Calculated properties

F6 Pb2 Sn1 (Pcc2)
functional: r2SCAN+rVV10
lowest optical vibration at Γ: 22 cm⁻¹
highest vibration at Γ, with the longitudinal shift: 440 cm⁻¹
least principal static permittivity: 14.98